Compound  Space group  System  Method  Remark  Result
TaNb$_{4}$VN$_{6}$  #146  neutral Nb vacancy defect (Va$_{Nb}$) (site 2 of 2), cell size N$_{atoms}$ = 48  r2SCAN  -  density of states within about 0.4 eV of the Fermi level 0.275 states/eV per atom
La$_{3}$TiSb$_{5}$  #193  substitutional Ga on the Sb site (Ga$_{Sb}$) (8-fold site), substitution level 1/20  r²SCAN+SOC  -  density of states within about 0.4 eV of the Fermi level 0.381 states/eV per atom
PdSn$_{5}$  #69  -  mBEEF  -  density of states within about 0.4 eV of the Fermi level 0.420 states/eV per atom
YPd$_{6}$Ga$_{4}$  #187  neutral Y on the Pd site (Y$_{Pd}$) (4-fold site), cell size N$_{atoms}$ = 33  r2SCAN  -  density of states within about 0.4 eV of the Fermi level 0.379 states/eV per atom
Ti$_{3}$Mo$_{4}$RuN$_{8}$  #8  neutral Ti vacancy defect (Vac$_{Ti}$) (site 2 of 3), cell size N$_{atoms}$ = 32  r²SCAN+D3(BJ)  -  density of states within about 0.4 eV of the Fermi level 0.325 states/eV per atom
Ti$_{3}$Ag$_{2}$  #139  neutral Ti on the Ag site (Ti$_{Ag}$), cell size N$_{atoms}$ = 25  r²SCAN+D3(BJ)  -  density of states within about 0.4 eV of the Fermi level 1.102 states/eV per atom
SnGe$_{7}$  #6  -  HISS  -  density of states within about 0.4 eV of the Fermi level 0.019 states/eV per atom
MgLa2CoC  P4/mmm  Fe substituting for Co, 1 in 6  r2SCAN  -  density of states within about 0.4 eV of the Fermi level 0.626 states/eV per atom
Ca$_{2}$Zn$_{2}$In  #127  substitutional Mg on the In site (Mg$_{In}$), substitution level 1/6  PBEsol  -  density of states within about 0.4 eV of the Fermi level 0.604 states/eV per atom
AgZn2Ga  R3m  In substituting for Zn (site 1 of 2), 5.56% In  HSE06  -  density of states within about 0.4 eV of the Fermi level 0.252 states/eV per atom
NbV$_{4}$In  #216  neutral In vacancy defect (Va$_{In}$), cell size N$_{atoms}$ = 24  r²SCAN-L  doubtful: the average over energy may be far from the value at the Fermi level itself, and can even change the other way  density of states within about 0.4 eV of the Fermi level 1.324 states/eV per atom
Ti$_{6}$CO$_{2}$  #162  substitutional B on the O site (B$_{O}$), substitution level 1/6  r2SCAN  -  density of states within about 0.4 eV of the Fermi level 0.771 states/eV per atom
Ti$_{4}$Nb$_{2}$CN$_{5}$  #12  -  r²SCAN+D3(BJ)  -  density of states within about 0.4 eV of the Fermi level 0.396 states/eV per atom
Nb$_{5}$Pt$_{4}$Cu  #123  neutral Pt on the Cu site (Pt$_{Cu}$), cell size N$_{atoms}$ = 40  optB86b-vdW  -  density of states within about 0.4 eV of the Fermi level 0.734 states/eV per atom
Y$_{3}$ScO  #221  neutral Sc vacancy defect (Vac$_{Sc}$), cell size N$_{atoms}$ = 35  HSE06  -  density of states within about 0.4 eV of the Fermi level 0.975 states/eV per atom
BaAu$_{3}$Ge  #12  substitutional Zn on the Au site (Zn$_{Au}$) (4-fold site), substitution level 1/18  r2SCAN  -  density of states within about 0.4 eV of the Fermi level 0.361 states/eV per atom
HfZrV4  F-43m  neutral Hf vacancy, 24-atom cell  r2SCAN  -  density of states within about 0.4 eV of the Fermi level 1.362 states/eV per atom
Y$_{2}$PdGa  #11  -  v2-sregTM  -  density of states within about 0.4 eV of the Fermi level 0.687 states/eV per atom
Nb$_{4}$O$_{5}$  #137  -  HISS  -  density of states within about 0.4 eV of the Fermi level 0.147 states/eV per atom
Si$_{4}$C  #12  -  HSE06  -  density of states within about 0.4 eV of the Fermi level 0.069 states/eV per atom
Ru2B3  P63/mmc  Ag substituting for Ru, 1 in 16  BEEF-vdW  -  density of states within about 0.4 eV of the Fermi level 0.251 states/eV per atom
Sn3Ge4  P1  -  r2SCAN  -  density of states within about 0.4 eV of the Fermi level 0.077 states/eV per atom
BaCuAlSi$_{2}$  #119  substitutional Zn on the Si site (Zn$_{Si}$), substitution level 1/10  PBEsol  -  density of states within about 0.4 eV of the Fermi level 0.239 states/eV per atom
Ti$_{3}$Mn$_{8}$Ga  #156  substitutional Mg on the Ti site (Mg$_{Ti}$) (next to 12 Mn and 4 Ti), substitution level 1/9  PBEsol  -  density of states within about 0.4 eV of the Fermi level 1.095 states/eV per atom
ScVF$_{6}$  #225  neutral Sc vacancy defect (Va$_{Sc}$), cell size N$_{atoms}$ = 32  PBEsol  -  density of states within about 0.4 eV of the Fermi level 0.350 states/eV per atom; spin polarisation near the Fermi level 96.51 %; net spin moment of the cell 5 μB; largest spin moment on one atom 1.540 μB
Co$_{2}$AgCu  #139  -  BEEF-vdW  -  density of states within about 0.4 eV of the Fermi level 1.074 states/eV per atom; spin polarisation near the Fermi level -73.99 %; largest spin moment on one atom 1.716 μB
fcc Ir  -  Hf on a lattice site (Hf$_{Ir}$), substitution level 1/27  WC  -  density of states within about 0.4 eV of the Fermi level 0.909 states/eV per atom
Sc6ZnIn  P4/mmm  -  HSE06  -  density of states within about 0.4 eV of the Fermi level 1.092 states/eV per atom
Pd2NiZn  Fm-3m  neutral Ni-on-Pd antisite, 32-atom cell  r2SCAN  doubtful: the cells may be in different spin or electronic states, so their differences needn't come from the stated change  density of states within about 0.4 eV of the Fermi level 0.644 states/eV per atom; spin polarisation near the Fermi level -63.05 %; net spin moment of the cell 7.883 μB; largest spin moment on one atom 0.959 μB
MgCo  #227  neutral Co vacancy defect (Vac$_{Co}$) (site 1 of 2), cell size N$_{atoms}$ = 24  PBEsol  -  density of states within about 0.4 eV of the Fermi level 1.007 states/eV per atom; spin polarisation near the Fermi level -45.85 %; net spin moment of the cell 12.36 μB; largest spin moment on one atom 1.448 μB
Hf$_{2}$Zr$_{5}$TaN$_{8}$  #1  -  r²SCAN+D3(BJ)-ATM  -  density of states within about 0.4 eV of the Fermi level 0.263 states/eV per atom
Ti$_{5}$Nb$_{5}$Mo$_{2}$  #12  -  BLYP  -  density of states within about 0.4 eV of the Fermi level 1.476 states/eV per atom